| crystal | symmetry | method | calculated smallest valence-to-conduction band separation at the same k-point [eV] | calculated SOC-corrected band gap [eV] | density ρ [g cm⁻³] | energy relative to competing phases [meV/atom] |
|---|---|---|---|---|---|---|
| Pt2BrCl3 | Cmc21, no. 36 | DFT-HSE06 | 3.15 | 2.87 | 5.12 | 4 |